First-principles data

compound	space group	system	theory	result
Ca4Cu	P-1, no. 2	neutral Ca monovacancy (7-fold site), 30-atom cell	vdW-DF-cx	density of electronic states g(E) within roughly 0.4 eV on either side of the Fermi level 0.922 states/eV per atom
K4HgP2(11-20) slab	R-3m, no. 166	8.4 Å film	r2SCAN meta-GGA	VBM depth below vacuum 2.8 eV